{"compound": "non-crystalline SiO₂ with 4.1 surface OH groups per square nanometer", "system": "methoxo(methyl)bis(methylcyclopentadienyl)hafnium adsorbed on a full inhibitor layer of butylphosphonic acid (bound by BuPO3H2 + OH* → PC4H10O3* + H2O; 3.4 per nm²), supercell area of 1.45 nm²", "method": "ωB97M-V//r2SCAN+rVV10", "remark": "not checked against measurements; one patch of a glass that a learned potential made; the slab has a lower form", "energy of molecular adsorption, with negative values meaning bound [eV]": -1.16}